Ag3Hg2AsI4 (I-4m2) (temperature: 600) was studied in self-consistent phonons (a learned potential corrected by r2SCAN, on DFT's structure as the potential relaxed it when warm), where its SCPH lowest static phonon frequency of the superlattice at 600 K with an interatomic potential corrected to the r2SCAN level equals -7 cm-1, its lowest static phonon frequency among unit-cell-doubling modes at 600 K from SCPH using an r²SCAN-corrected interatomic potential equals -7 cm-1, its static SCPH frequency of the lowest zone-center optical mode at 600 K using an r2SCAN-corrected MLIP equals 16 cm-1, its static frequency of the lowest zone-center optical phonon, if polar, at 600 K (SCPH, r2SCAN-corrected potential) equals 16 cm-1, its degree of anharmonicity at 600 K (SCPH, machine-learned potential corrected to r2SCAN) equals 0.56 and its vibrational free energy F_vib at T = 600 K (SCPH, r²SCAN-corrected ML potential) equals -292.1 meV atom⁻¹.